First-principles data

With the study of a defect in HSE06 (on r²SCAN+rVV10's structures), we obtain for a barium substitutional on cesium (BaCs) in Cs2CuI3 [Cmcm] a defect's deepest level by HSE06, from the nearer band edge of 0.26 eV and a donor level below the conduction-band bottom, by HSE06 of 0.26 eV.